DFT results

Crystal & Space group & System & Theory & Remark & E(2+/+) - E_VBM [eV] & E_CBM - E(2+/+) [eV] & E(+/0) - E_VBM [eV] & E_CBM - E(+/0) [eV] \\
\hline
calcium magnesium germanide CaMgGe & Pnma & Mg self-interstitial & r2SCAN with HSE06 band edges & further charges may be stable & 0.24 & 0.05 & 0.28 & 0.01 \\